DFT results

| Formula | Space group | Case | Theory | Remark | E − E(FM start) [meV per Co atom] |
|---|---|---|---|---|---|
| CoPd2K2S4 | No. 69 | no spin | r2SCAN | doubtful: it includes the strain energy of another functional's geometry | 585.9 |
| Co8BC3 | C2/m | no spin | HSE12 | doubtful: it includes the strain energy of another functional's geometry | 502.8 |
| Co3Al2Si | P4/mmm | no spin | RPA@PBEsol | doubtful: it includes the strain energy of another functional's geometry | 29.67 |
| SnCo8 | No. 139 | no spin | LDA | doubtful: it includes the strain energy of another functional's geometry | 107.8 |
| PtCoBr6 | No. 12 | spins alternating (010) planes | HSE06 | doubtful: it includes the strain energy of another functional's geometry | -0.07 |
| SnIn3Au3Co | No. 25 | no spin | r2SCAN | doubtful: it includes the strain energy of another functional's geometry | 246.6 |
| Ta3NbCo8Ga4 | Pm-3m | spins alternating (001) planes | MS-B86bl | doubtful: it includes the strain energy of another functional's geometry | 204.0 |
| Co8Ta | No. 139 | no spin | r2SCAN | doubtful: it includes the strain energy of another functional's geometry | 313.2 |
| Y2CoWO6 | R-3 | spins alternating (10-11) planes | PBEsol | doubtful: the cells may differ in a second way, such as a distortion that only some of them made, so their differences needn't come from the stated change | -64.79 |
| SnGa2Co3Ge | No. 15 | no spin | BEEF-vdW | doubtful: it includes the strain energy of another functional's geometry | 19.53 |
| Al2Co7 | No. 164 | no spin | LDA | doubtful: it includes the strain energy of another functional's geometry | 140.8 |
| GaCo2Sc3 | No. 123 | no spin | WC | doubtful: it includes the strain energy of another functional's geometry | 5.99 |
| BaYCo2O5 | P4/mmm | no spin | PBEsol+SOC | doubtful: it includes the strain energy of another functional's geometry | -60.48 |
| Ta3WCo8 | R3m | no spin | SCAN+rVV10 | doubtful: it includes the strain energy of another functional's geometry | 55.68 |
| Pd2Co | No. 12 | spins alternating (010) planes | AM05 | doubtful: it includes the strain energy of another functional's geometry | 201.9 |
| Al4AgCo2 | No. 166 | spins alternating (11-20) planes | r2SCAN | doubtful: it includes the strain energy of another functional's geometry | 45.43 |
| LaCoGe | P4/nmm | spins alternating (100) planes | HSE06 | doubtful: it includes the strain energy of another functional's geometry | -80.61 |
| Sc3HfCo4 | Pmmm | no spin | r2SCAN | doubtful: it includes the strain energy of another functional's geometry | 171.0 |